Task: estimate the r2SCAN+rVV10 result for the (001) surface of MgCdZn2Se4 in I-42m (ending in half a plane of Zn over 2 Se).
Answer: outer atoms move out from slab middle (Zn) -1.20 Å

Q: What does DFT-r2SCAN give for the (100) surface of half-Heusler TiPtSn in F-43m (ending in half a plane of Pt over TiSn)?
A: The outer atoms move out from slab middle (Pt) is -0.35 Å.

Task: estimate the DFT-r2SCAN result for KVO3 (010) in Pbcm (O termination above K).
Answer: outer atoms move out from slab middle (O) 0.00 Å

Task: estimate the DFT-r2SCAN result for La4Ti3O12 (10-11) in R-3 (O termination above Ti).
Answer: outer atoms move out from slab middle (O) 0.27 Å

Q: What does r2SCAN+rVV10 give for Tl5Te2Cl (110) in I4/mcm (half a layer of Tl4Te2 termination above 2 Tl)?
A: The outer atoms move out from slab middle (Tl) is -0.53 Å and the outer atoms move out from slab middle (Te) is -0.14 Å.

Task: estimate the DFT-r2SCAN result for SrCoZn2Ga (100) in P4/mmm (half a layer of SrZn termination above CoZnGa).
Answer: outer atoms move out from slab middle (Sr) -0.31 Å and outer atoms move out from slab middle (Zn) -0.10 Å

Q: What does DFT-r2SCAN give for YAuGe (10-10) in P63mc (half a layer of Y termination above AuGe)?
A: The outer atoms move out from slab middle (Y) is -0.43 Å.

Task: estimate the r2SCAN+rVV10 result for Cs3AlTe3 (100) in P21/c (Cs termination above CsTe).
Answer: outer atoms move out from slab middle (Cs) 0.14 Å

Task: estimate the DFT-r2SCAN result for the (101) surface of La2MgO4 in I4/mmm (ending in half a plane of MgO over O).
Answer: outer atoms move out from slab middle (Mg) -0.05 Å and outer atoms move out from slab middle (O) 0.09 Å

Q: What does DFT-r2SCAN give for rock-salt ScP (110) (ScP termination above ScP)?
A: The outer atoms move out from slab middle (Sc) is -0.20 Å and the outer atoms move out from slab middle (P) is 0.09 Å.

Q: What does DFT-r2SCAN give for ordered ZnSe0.5S0.5 (11-20) in P3m1 (Zn2SeS termination above Zn2SeS)?
A: The outer atoms move out from slab middle (Se) is 0.28 Å and the outer atoms move out from slab middle (S) is -0.04 Å.

Task: estimate the DFT-r2SCAN result for NiAs-type MnSb (10-12) (Sb termination above 2 Mn).
Answer: outer atoms move out from slab middle (Sb) 0.06 Å

Q: What does DFT-r2SCAN give for U2Ti (0001) in P6/mmm (half a layer of Ti termination above 2 U)?
A: The outer atoms move out from slab middle (Ti) is -0.15 Å.

Q: What does DFT-r2SCAN give for CaMgPt2Si2 (0001) in P-3m1 (half a layer of Ca termination above PtSi)?
A: The outer atoms move out from slab middle (Ca) is -0.39 Å.

Q: What does r2SCAN+rVV10 give for BaTe2 (112) in I4/mcm (Te termination above Ba2Te2)?
A: The outer atoms move out from slab middle (Te) is 0.00 Å.

Task: estimate the DFT-r2SCAN result for MoRu6Al5 (100) in Immm (MoRu6Al5 termination above MoRu6Al5).
Answer: outer atoms move out from slab middle (Mo) -0.04 Å and outer atoms move out from slab middle (Ru) -0.04 Å

Q: What does DFT-r2SCAN give for Na2Cu2ZrS4 (010) in C2/m (Na2Cu2ZrS4 termination above Na2Cu2ZrS4)?
A: The outer atoms move out from slab middle (Na) is 0.67 Å, the outer atoms move out from slab middle (Cu) is -0.27 Å and the outer atoms move out from slab middle (Zr) is -0.35 Å.

Q: What does r2SCAN+rVV10 give for the (010) surface of C4H14MnN8O6 in P-1 (ending in O (out of HO) over H (out of HO) and H)?
A: The outer atoms move out from slab middle (O) is -0.08 Å.

Task: estimate the DFT-r2SCAN result for the (110) surface of kappa-Co3AlC in Pm-3m (ending in half a plane of Co over CoAlC).
Answer: outer atoms move out from slab middle (Co) -0.17 Å

Task: estimate the r2SCAN+U+rVV10 result for CoO2 (001) in C2/m (O termination above Co).
Answer: outer atoms move out from slab middle (O) 0.02 Å

Q: What does DFT-r2SCAN give for the (001) surface of ErTiSi in P4/nmm (ending in Er over Si)?
A: The outer atoms move out from slab middle (Er) is -0.09 Å.

Q: What does DFT-r2SCAN give for the (001) surface of Nb4B3C2 in Cmcm (ending in Nb4B3C2 over Nb4B3C2)?
A: The outer atoms move out from slab middle (B) is -0.07 Å and the outer atoms move out from slab middle (C) is -0.05 Å.

Q: What does DFT-r2SCAN give for Cs2B12H12 (110) in Fm-3 (H termination above 2 H, B and B2H2)?
A: The outer atoms move out from slab middle (H) is -0.08 Å.

Task: estimate the DFT-r2SCAN result for Ti2CrRh (110) in P4/mmm (Ti2CrRh termination above Ti2CrRh).
Answer: outer atoms move out from slab middle (Ti) 0.04 Å, outer atoms move out from slab middle (Cr) -0.04 Å and outer atoms move out from slab middle (Rh) -0.15 Å